## tetragonal AgCrZr2 (P4/mmm), +2% equibiaxial strain in (001), other strain components zero
PBEsol results
density of states within about 0.2 eV of the Fermi level: 1.065 states/eV per atom
mean Fermi velocity: 2.946 10⁵ m/s
energy relative to the unstrained cell: 10.93 meV/atom
mean in-plane stress, positive in tension: 5.070 GPa

## trigonal WTaSi2C4 (P3m1)
WC results
density of states within about 0.2 eV of the Fermi level: 0.313 states/eV per atom

## rhombohedral NiCo4Ru2 (R3m)
r2SCAN results
density of states within about 0.2 eV of the Fermi level: 1.022 states/eV per atom
spin polarisation near the Fermi level: -26.00 %
largest spin moment on one atom: 1.931 μB

## 2H-niobium disulphide, under biaxial strain of +2.25% in the (0001) plane
r2SCAN results
density of states within about 0.2 eV of the Fermi level: 0.985 states/eV per atom

## Ru3Co4Ag (Cm)
PBEsol results
density of states within about 0.2 eV of the Fermi level: 1.143 states/eV per atom
spin polarisation near the Fermi level: -17.05 %
largest spin moment on one atom: 1.634 μB

## Hf3Co2Li3 (P-62m), on the lattice of Hf3Co2Cu3
AM05 results
density of states within about 0.2 eV of the Fermi level: 0.732 states/eV per atom

## NiAs-type BeTe (P63/mmc), at 10 GPa
r2SCAN results
density of states within about 0.2 eV of the Fermi level: 0.146 states/eV per atom

## cubic Pt4FeZr (F-43m)
PBEsol results
density of states within about 0.2 eV of the Fermi level: 1.036 states/eV per atom
spin polarisation near the Fermi level: -65.01 %
largest spin moment on one atom: 3.033 μB

## orthorhombic BiInAu2 (Pmmm)
optPBE-vdW results
density of states within about 0.2 eV of the Fermi level: 0.457 states/eV per atom
mean Fermi velocity: 9.830 10⁵ m/s

## orthorhombic Pt6Pd2Si (Immm), uniaxial strain ε = -1.5% along [010]
PBEsol results
density of states within about 0.2 eV of the Fermi level: 1.008 states/eV per atom
energy relative to the unstrained cell: 2.690 meV/atom
uniaxial stress, positive in tension: -4.155 GPa

## tetragonal In3VTi4 (I4/mmm), uniaxial strain ε = +3% along [100]
r2SCAN+SOC results
density of states within about 0.2 eV of the Fermi level: 0.569 states/eV per atom
energy relative to the unstrained cell: 5.462 meV/atom
uniaxial stress, positive in tension: 3.167 GPa

## tetragonal Sn3Cu2In2 (I4/mmm)
MS1 results
density of states within about 0.2 eV of the Fermi level: 0.430 states/eV per atom

## tetragonal RuNb5 (P4/mmm)
BEEF-vdW results
density of states within about 0.2 eV of the Fermi level: 0.772 states/eV per atom

## orthorhombic Rh7Ge (Pmm2), at the lattice parameters of Co7Ge
AM05 results
density of states within about 0.2 eV of the Fermi level: 0.843 states/eV per atom

## tetragonal AgMnSc2 (P4/mmm)
r2SCAN results
density of states within about 0.2 eV of the Fermi level: 0.879 states/eV per atom
mean Fermi velocity: 3.305 10⁵ m/s
spin polarisation near the Fermi level: -27.41 %
largest spin moment on one atom: 2.856 μB

## Ti8Co (I4/mmm), at 12 GPa
SOGGA11 results
density of states within about 0.2 eV of the Fermi level: 1.714 states/eV per atom

## rhombohedral W4C3 (R-3m)
LDA results
density of states within about 0.2 eV of the Fermi level: 0.482 states/eV per atom

## tetragonal Au2SrP2 (I4/mmm)
PBEsol results
density of states within about 0.2 eV of the Fermi level: 0.299 states/eV per atom

## Pd4CuIn (F-43m), on the lattice of Ni4CuIn
PBEsol results
density of states within about 0.2 eV of the Fermi level: 0.398 states/eV per atom

## orthorhombic RuCrTe (Cmcm), under 4 GPa
r2SCAN+D3(BJ) results
density of states within about 0.2 eV of the Fermi level: 0.957 states/eV per atom

## TiIrO3 (R3c)
LAK results
density of states within about 0.2 eV of the Fermi level: 0.517 states/eV per atom
spin polarisation near the Fermi level: 99.98 %
largest spin moment on one atom: 0.647 μB

## orthorhombic Zn3Co2Cr (Cmmm)
r2SCAN results
density of states within about 0.2 eV of the Fermi level: 0.491 states/eV per atom
spin polarisation near the Fermi level: -18.11 %
largest spin moment on one atom: 3.112 μB

## Ag3InSnBi (R3), +1.5% shear strain between [0001] and [1-100]
PBEsol results
density of states within about 0.2 eV of the Fermi level: 0.362 states/eV per atom

## hexagonal ferrous sulfide (P-6m2), under 12 GPa
PBEsol results
remark: not the ground state
density of states within about 0.2 eV of the Fermi level: 0.961 states/eV per atom
mean Fermi velocity: 2.569 10⁵ m/s
spin polarisation near the Fermi level: -46.62 %
largest spin moment on one atom: 1.781 μB
magnetocrystalline anisotropy (positive for an easy axis): 0.345 meV/atom
magnetocrystalline anisotropy per volume (positive for an easy axis): 4.710 MJ/m³
observed: FeS (NiAs type, P63/mmc) at ambient pressure: magnetic anisotropy constant 0.01 MJ/m³; FeS (hexagonal) at ambient pressure: ordered moment 4 μB (for Fe, neutron diffraction)

## orthorhombic YB (Cmcm)
SCAN results
density of states within about 0.2 eV of the Fermi level: 0.629 states/eV per atom
mean Fermi velocity: 4.239 10⁵ m/s

## cubic TlAuPdZr (F-43m)
WC results
density of states within about 0.2 eV of the Fermi level: 0.430 states/eV per atom
mean Fermi velocity: 6.107 10⁵ m/s

## orthorhombic TiCuIn2S4 (Amm2)
LDA results
density of states within about 0.2 eV of the Fermi level: 0.518 states/eV per atom

## rhombohedral CoFeF6 (R-3)
WC results
density of states within about 0.2 eV of the Fermi level: 0.961 states/eV per atom
spin polarisation near the Fermi level: 100 %
largest spin moment on one atom: 3.965 μB

## Nb2Ti4Ta3 (P-3m1), on the lattice of Nb2Ti4Mo3
PBEsol results
density of states within about 0.2 eV of the Fermi level: 1.620 states/eV per atom

## monoclinic Ni2Pt3Fe2 (C2/m)
HSE06 results
density of states within about 0.2 eV of the Fermi level: 0.335 states/eV per atom
spin polarisation near the Fermi level: -31.94 %
largest spin moment on one atom: 3.461 μB

## FeCo3Ge (Cmcm), at 2 GPa
r2SCAN+rVV10 results
density of states within about 0.2 eV of the Fermi level: 0.531 states/eV per atom
spin polarisation near the Fermi level: -37.93 %
largest spin moment on one atom: 3.026 μB

## rhombohedral CdRh3La2 (R-3m), at the lattice parameters of La2Rh3Zn
PBEsol results
density of states within about 0.2 eV of the Fermi level: 0.532 states/eV per atom
shear modulus (Hill average): 50.25 GPa
Young's modulus (Hill average): 136.5 GPa
elastic constant C11: 220.1 GPa
elastic constant C12: 90.39 GPa
elastic constant C13: 145.5 GPa